{"compound": "orthorhombic ordered In₀.₂₅Al₀.₇₅", "space_group": "#47", "method": "GGA-PBEsol", "electronic density of states near the Fermi level (within about 0.2 eV) [states/eV per atom]": 0.419}
{"compound": "costibite cobalt antimony sulfide", "space_group": "#31", "system": "(1 0 0) surface, 5.4-Å-thick slab", "method": "GGA-PBEsol", "electronic density of states near the Fermi level (within about 0.2 eV) [states/eV per atom]": 0.696, "spin polarization P close to the Fermi level [%]": -31.48, "maximum local spin moment [Bohr magnetons]": 0.517}
{"compound": "hexagonal WZrC₂", "space_group": "#187", "system": "(112̄0) surface, 9.3-Å-thick slab", "method": "r²SCAN", "electronic density of states near the Fermi level (within about 0.2 eV) [states/eV per atom]": 0.427}
{"compound": "tetragonal Al₄CoRh₂Ru", "space_group": "#99", "system": "(1 1 0) surface, 8.3-Å-thick slab", "method": "r²SCAN", "electronic density of states near the Fermi level (within about 0.2 eV) [states/eV per atom]": 0.523}
{"compound": "tetragonal Sn₂Au", "space_group": "#139", "system": "(0 0 1) surface, 12.9-Å-thick slab", "method": "LDA", "electronic density of states near the Fermi level (within about 0.2 eV) [states/eV per atom]": 0.377}
{"compound": "orthorhombic ordered In₀.₅Al₀.₅Bi", "space_group": "#38", "system": "(0 1 0) surface, 12.1-Å-thick slab", "method": "r²SCAN", "remark": "doubtful", "electronic density of states near the Fermi level (within about 0.2 eV) [states/eV per atom]": 0.562}
{"compound": "hexagonal tungsten phosphide", "space_group": "#187", "system": "(112̄0) surface, 8.0-Å-thick slab", "method": "GGA-PBEsol", "electronic density of states near the Fermi level (within about 0.2 eV) [states/eV per atom]": 0.714}
{"compound": "η-Sn₄Au", "space_group": "#68", "system": "(0 0 1) surface, 13.3-Å-thick slab", "method": "GGA-PBEsol", "electronic density of states near the Fermi level (within about 0.2 eV) [states/eV per atom]": 0.576}